Simulation summary

compound & space group & theory & remark & energy of mixing from SnS and SnSe in the Cmc21 structure [meV/atom] \\
\hline
Sn8Se5S3 & P1 & vdW-DF & doubtful: it includes the strain energy of another functional's geometry & 5.433 \\